First-principles data

Compound, Space group, Case, Functional, Isomeric shift of Sb referred to InSb [mm/s], Quadrupole coupling eQV_zz at the Sb site [mm/s], V_zz at the Sb nucleus [×10²¹ V/m²], EFG asymmetry parameter η at the Sb site
CrSbS2, No. 166, Sb-121 Mossbauer data, DFT-r2SCAN, -5.49, -11.91, 27.2, 0.00